SevenNet-l3i5 (machine-learned potential) predicts that a neutral O interstitial in Sn2GeSiO8 (space group Cmm2) (48-atom cell, from the pure elements) has a ΔE_f of 2.50 eV.
In the lab, Si (Fd-3m) shows a vacancy formation energy of 3.6 eV (EPR). PBEsol predicts that a neutral single vacancy in Si-III (vs. pure elements, 32 atoms/cell) has a ΔE_f of 1.71 eV.
rSCAN gives neutral interstitial O in Ge₅Si₃ (space group P3m1) (Si-rich limit, 48-atom supercell) (remark: doubtful: it includes the strain energy of another functional's geometry) a ΔE_f of -2.11 eV.
SevenNet-0 (machine-learned potential) predicts that a neutral Se antisite on the W site in WTaSSe₃ (space group P3m1) (vs. pure elements, 24 atoms/cell) (remark: doubtful: it includes the strain energy of another functional's geometry) has a ΔE_f of 4.04 eV.
BLYP predicts that the neutral K vacancy in NbTaK₂O₆ (space group Fm3̄m) (vs. pure elements, 30 atoms/cell) (remark: doubtful: it includes the strain energy of another functional's geometry) has a ΔE_f of 4.21 eV.
MACE-MPA-0 (machine-learned potential) predicts that neutral interstitial H in SnSi₃O₈ (space group Cmmm) (vs. pure elements, 24 atoms/cell) has a ΔE_f of 0.66 eV.
PBE predicts that a neutral In vacancy (site 1 of 2) in InAlP2 (space group P3m1) (32-atom cell, from the pure elements) (remark: doubtful) has a ΔE_f of 3.62 eV.
PBEsol predicts that a neutral S antisite on the Mo site (site 1 of 2) in MoWS₃Te (space group P3m1) (vs. pure elements, 36 atoms/cell) (remark: doubtful: it includes the strain energy of another functional's geometry) has a ΔE_f of 5.74 eV.
r2SCAN predicts that a neutral N antisite on the C site in NbTaCN (space group P3m1) (vs. pure elements, 36 atoms/cell) has a ΔE_f of -2.15 eV.
MACE-MPA-0+D3(BJ) (machine-learned potential) gives the neutral O vacancy (3-fold site) in Cu₇InO₄ (space group C2/m) (vs. pure elements, 24 atoms/cell) a ΔE_f of 2.11 eV.
LDA gives the neutral Bi vacancy in Bi₂Te₃ (space group R3̄m) (Te-rich limit, 35-atom supercell) (remark: doubtful: it includes the strain energy of another functional's geometry) a ΔE_f of 1.97 eV.
r²SCAN+D3(BJ) gives neutral interstitial Ge in SnGeS₄ (space group P3m1) (vs. pure elements, 24 atoms/cell) a ΔE_f of 0.60 eV.